Computed values

DFT-PBEsol run on CuIn4Sb4S [R3m], on the lattice of CdIn4Sb4S finished: theoretical band-gap energy = 0.00 eV
WC run on TiRuPtCu [Pmmm] finished: DOS within ~0.2 eV of EF = 0.957 states/eV per atom, average band velocity magnitude at EF = 2.580 10⁵ m/s
DFT-r2SCAN run on MgCdSSe [P3m1] finished: theoretical band-gap energy = 1.76 eV
PET-OMat-S (machine-learned potential) run on W2CoRh [Pmm2] finished: lowest ω_opt(Γ) (< 0 if imaginary) = 73.33 1/cm
DFT-HSE06 run on Cs2KRbPt2C4 [Cm], -3% biaxial strain in the (010) plane (remark: without LO-TO splitting) finished: ω_max(Γ) = 1987 1/cm
DFT-r2SCAN run on In2GaAlP3Sb [Cm], +1% isotropic strain within the (001) plane finished: E_strain = 1.567 meV/atom, average in-plane normal stress (+ tensile, − compressive) = 0.991 GPa
DFT-HSE06 run on AlBP2 [Pmn21], uniaxial strain ε = +2.4% along [001] finished: theoretical band-gap energy = 1.36 eV
PBEsol+DMFT run on Hf2MoRu [P4/mmm] finished: largest paramagnetic-state d-shell local moment at long times = 0.209 μB, largest instantaneous d-shell magnetic moment = 1.776 μB, quasi-particle mass in units of the bare band mass = 1.110
SCAN0 run on K3NaMoWO8 [P3m1], -0.5% uniaxial strain along [11-20] finished: theoretical direct gap Eg,dir = 7.390 eV
DFT-PBEsol run on AlB2-type VB2 [P6/mmm] (remark: without LO-TO splitting) finished: ω_max(Γ) = 939 1/cm
DFT-PBEsol run on Sr2Mg2SiGe [P4mm] finished: C33 = 70.35 GPa, C44 = 32.22 GPa, Poisson's ratio (Voigt–Reuss–Hill average) = 0.205, polycrystalline longitudinal elastic wave velocity vl = 4.954 km s⁻¹, shear sound speed (polycrystalline) = 3.017 km s⁻¹, Debye temperature derived from elastic moduli = 337.8 K
HSE06+D3(BJ) run on As4Se3 [R-3m], at 6 GPa finished: atomic volume = 19.4 A^3/atom
DFT-HSE06 run on HfAgGa [Amm2] finished: theoretical band-gap energy = 0.00 eV
r2SCAN+rVV10 run on Mo2AlNi [Cmmm] finished: theoretical band-gap energy = 0.00 eV
PBEsol on HSE06 bands + spin-orbit coupling run on BeSe [P42/mnm] finished: directionally averaged electron mobility at 300 K = 359.4 cm² V⁻¹ s⁻¹, electron mobility perpendicular to the c axis at 300 K = 375.1 cm² V⁻¹ s⁻¹, c-axis electron mobility at 300 K = 328.0 cm² V⁻¹ s⁻¹, hole mobility at 300 K averaged over x, y and z = 182.6 cm² V⁻¹ s⁻¹, hole mobility within the (001) plane at 300 K = 211.5 cm² V⁻¹ s⁻¹, mobility of holes in the c direction at 300 K = 124.6 cm² V⁻¹ s⁻¹
DFT (LDA) run on Si2GeSSe5 [P3m1] finished: atomic volume = 20.5 A^3/atom
DFT-r2SCAN run on V2RhC [R3m] finished: intrinsic resistivity at 300 K = 28.5 μΩ cm
MS0 run on ZrNb3C3 [R3m] finished: E_form = -0.53 eV per atom
HISS run on NbW2Mo5 [I4/mmm] finished: DOS within ~0.2 eV of EF = 0.386 states/eV per atom
r2SCAN+rVV10+SOC run on FeGa2Si [P63/mmc], -2.4% isotropic strain within the (0001) plane finished: atomic volume = 12.9 A^3/atom
HLE16 run on AlGeS [R-3m] finished: theoretical direct gap Eg,dir = 0.909 eV
PET-OMAD-S (machine-learned potential) run on CdZn4S4Se [R3m] finished: isotropic shear modulus μ (Hill approximation) = 28.46 GPa, Hill-averaged Young's modulus = 74.98 GPa, C11 = 105.5 GPa, C12 = 52.19 GPa, C13 = 41.53 GPa, C33 = 135.1 GPa
DFT-HSE06 run on ScCu4In [F-43m], +0.8% uniaxial strain along [001] (remark: without LO-TO splitting) finished: ω_max(Γ) = 291 1/cm
DFT-r2SCAN run on Rb2InBiBr4Cl2 [P1] finished: harmonic average of the effective mass of holes over crystal directions = 0.247 m_e, ω_max(Γ) of the simulation cell = 217.9 1/cm, mixing energy relative to Rb2InBiCl6 and Rb2InBiBr6 in the R3 structure = 0.489 meV/atom
DFT-r2SCAN run on Cs2SrSn2Se3S [Cm] finished: theoretical band-gap energy = 1.08 eV
DFT-PBEsol run on Na4CaSb2 [R-3m] finished: harmonic average of the effective mass of holes over crystal directions = 0.455 m_e, isotropic shear modulus μ (Hill approximation) = 14.45 GPa, Hill-averaged Young's modulus = 36.51 GPa, C11 = 50.75 GPa, C12 = 24.51 GPa
DFT-PBEsol run on Mg2CdZnSe4 [Cm], +0.8% isotropic strain within the (001) plane finished: E_strain = 0.667 meV/atom, average in-plane normal stress (+ tensile, − compressive) = 0.519 GPa
HSE03+SOC run on AgCuZnSiTe4 [I-4] (remark: without LO-TO splitting) finished: ω_max(Γ) = 351 1/cm
DFT-HSE06 run on CdLaSn [P63/mmc] finished: atomic volume = 27.7 A^3/atom
SG4 run on Na2RbPS4 [I-42m] finished: E_form = -0.88 eV per atom
MACE-MPA-0 (machine-learned potential) run on In3AlP3As [Cm] finished: atomic volume = 25.6 A^3/atom
DFT-r2SCAN run on InAuSn [I4/mmm] finished: theoretical band-gap energy = 0.00 eV